Ir(111) surface with a 1/4 ML (2×2) oxygen overlayer in fcc hollow sites, surface Ir atom (bonded to 9 Ir, and to C and Mo of the adsorbate; 1.0 Å below the adsorbate-free surface's top heavy atom; one of 3 alike) beside reacted Mo(CO)6 (split into C5MoO5 (on Ir and O) and CO (on Ir)), surface coverage 0.98 nm⁻² by r2SCAN on r2SCAN+rVV10 geometries (remark: other products may be lower) -> Bader charge of Ir (ground state) -0.06 e, Bader charge of Ir (with the core hole, counting its charge) -0.21 e, range of the initial-state Ir 4f7/2 shifts over the like atoms (highest less lowest) 0.34 eV